{"formula": "MoO3-II", "sg": "P2_1/m", "xc": "r²SCAN+rVV10", "median photon energy hν for optical transitions [eV]": 5.894}
{"formula": "tetragonal AlGa4P5", "sg": "I-4m2", "xc": "TASK", "median photon energy hν for optical transitions [eV]": 5.676}
{"formula": "perovskite ScYO3", "case": "-1% uniaxial deformation along [001]", "xc": "r²SCAN", "median photon energy hν for optical transitions [eV]": 8.905, "E_strain [meV/atom]": 0.945, "applied uniaxial stress (σ > 0 for tension) [GPa]": -2.263}
{"formula": "cubic PtTiSr2O6", "sg": "Fm-3m", "xc": "optB88-vdW", "median photon energy hν for optical transitions [eV]": 4.962}
{"formula": "tetragonal Zn5SeTe4", "sg": "I-4", "case": "at the lattice parameters of Zn5STe4", "xc": "r²SCAN", "median photon energy hν for optical transitions [eV]": 5.051}
{"formula": "α-WO3", "sg": "P4/ncc", "xc": "r²SCAN", "median photon energy hν for optical transitions [eV]": 5.148}
{"formula": "ilmenite-type ZnGeO3", "sg": "R-3", "case": "under biaxial strain of -0.75% in the (11-20) plane", "xc": "PBEsol", "median photon energy hν for optical transitions [eV]": 9.427, "E_strain [meV/atom]": 1.262, "average in-plane stress (σ_xx + σ_yy)/2 (tensile > 0) [GPa]": -2.437}
{"formula": "monoclinic SnSi5N8", "sg": "Pm", "xc": "G0W0+BSE", "median photon energy hν for optical transitions [eV]": 9.368}
{"formula": "monoclinic Ta2O5", "sg": "C2/m", "xc": "r²SCAN", "remark": "doubtful: it relaxed to a cell whose proportions differ from the given one's by over 8%", "median photon energy hν for optical transitions [eV]": 7.913}
{"formula": "rhombohedral Ag3K3SbAs", "sg": "R3m", "case": "at a pressure of 1.5 GPa", "xc": "PBEsol", "median photon energy hν for optical transitions [eV]": 2.693}
{"formula": "tetragonal AlTlPo2", "sg": "I4/mcm", "case": "under biaxial strain of +3% in the (001) plane", "xc": "HSE06+BSE", "median photon energy hν for optical transitions [eV]": 2.976}
{"formula": "K2NaYCl6", "sg": "R-3", "case": "+3% biaxial strain in the (0001) plane", "xc": "PBEsol", "median photon energy hν for optical transitions [eV]": 9.140, "E_strain [meV/atom]": 4.404, "average in-plane stress (σ_xx + σ_yy)/2 (tensile > 0) [GPa]": 1.053}
{"formula": "tetragonal SnRaLiNaSe4", "sg": "I-4", "xc": "PBEsol", "median photon energy hν for optical transitions [eV]": 4.960}
{"formula": "trigonal W2ScNaO8", "sg": "P-3m1", "xc": "MS0", "median photon energy hν for optical transitions [eV]": 8.129}
{"formula": "KNbO3", "sg": "Pm-3m", "xc": "WC", "median photon energy hν for optical transitions [eV]": 5.004}
{"formula": "orthorhombic Sr4O2TeSe", "sg": "Amm2", "xc": "PBEsol", "median photon energy hν for optical transitions [eV]": 5.352}
{"formula": "trigonal Zn5HgS5Se", "sg": "P3m1", "case": "-2.4% strain along [0001], no Poisson relaxation", "xc": "r²SCAN", "median photon energy hν for optical transitions [eV]": 6.431, "E_strain [meV/atom]": 5.807, "applied uniaxial stress (σ > 0 for tension) [GPa]": -3.547}
{"formula": "tetragonal TlLi2AsS4", "sg": "I-42m", "case": "under biaxial strain of +1% in the (100) plane", "xc": "r²SCAN", "median photon energy hν for optical transitions [eV]": 5.913, "E_strain [meV/atom]": 0.636, "average in-plane stress (σ_xx + σ_yy)/2 (tensile > 0) [GPa]": 0.428}
{"formula": "orthorhombic Mg2BeSeTe2", "sg": "Imm2", "case": "under biaxial strain of -1.2% in the (010) plane", "xc": "PBEsol", "median photon energy hν for optical transitions [eV]": 5.128, "E_strain [meV/atom]": 1.873, "average in-plane stress (σ_xx + σ_yy)/2 (tensile > 0) [GPa]": -0.908}
{"formula": "monoclinic Hf2Li4Se5S", "sg": "Pm", "xc": "PBEsol", "median photon energy hν for optical transitions [eV]": 4.720}
{"formula": "4H-SnS2", "sg": "P6_3mc", "case": "+1% uniaxial deformation along [11-20]", "xc": "mTASK", "median photon energy hν for optical transitions [eV]": 7.254}
{"formula": "Se", "sg": "Cmcm", "xc": "r²SCAN+rVV10", "median photon energy hν for optical transitions [eV]": 2.717}
{"formula": "trigonal MoCr2S2Se4", "sg": "P3m1", "xc": "rVV10", "median photon energy hν for optical transitions [eV]": 2.677}
{"formula": "trigonal Zn7HgS7Se", "sg": "P3m1", "xc": "PBEsol", "median photon energy hν for optical transitions [eV]": 5.563}